Computed values

compound & case & functional & remark & ⁶⁷Zn quadrupole coupling C_Q (eQV_zz/h) [MHz] \\
\hline
a-InGaZnO$_4$ (cooling rate 270 K/ps) & Zn atom (bonded to 4 O; 3.38 Å from the defect) at an O vacancy holding one H (charge +1; as H on metal; the missing O was bonded to 1 In, 1 Ga and 2 Zn; nearest metals Ga at 1.9 Å, Zn at 2.0 Å, In at 2.1 Å, Zn at 2.6 Å and Ga at 3.5 Å) & HSE06 on r2SCAN geometries & such values missed their lab check; a learned potential made the glass & 37.9 \\